Computed values

PBEsol run on (2 1 1) HfZr₂Ge surface (space group P4₂/n) finished: WF = 4.09 eV
r2SCAN run on (1 1 2) ZrAl3-type MnPd₃ surface finished: WF = 4.60 eV
r2SCAN run on (112̄0) WPN surface (space group P3m1) finished: WF = 3.73 eV
r2SCAN run on (112̄3) Ir₂Si surface (space group R3̄m) finished: WF = 5.05 eV
rev-vdW-DF2 run on (0001) Cu₂Sc₅Te₈ surface (space group R3̄m) finished: WF = 5.72 eV
r2SCAN run on (1 1 1) Ta₂Ir₅Pd surface (space group P4/mmm) finished: WF = 4.71 eV
r2SCAN run on MoAl3 (space group Immm), (112) surface finished: WF = 4.50 eV
r2SCAN run on (1 1 3) Nb₃Ni₂Si surface (space group Cmcm), no spin finished: WF = 4.56 eV